Compound, Functional, Remark, (2+/1+) CTL above the VBM [eV], (2+/1+) CTL below the CBM [eV], "Fermi-level position of the +2/+1 charge-state transition, with the vacuum level as zero [eV]", (1+/0) CTL above the VBM [eV], (1+/0) CTL below the CBM [eV], "Fermi-level position of the +1/0 charge-state transition, with the vacuum level as zero [eV]"
substitutional Ru on the W site in freestanding 2H-WS₂ monolayer, HSE06, such values missed their lab check, -0.10, 2.46, -6.21, 0.82, 1.54, -5.29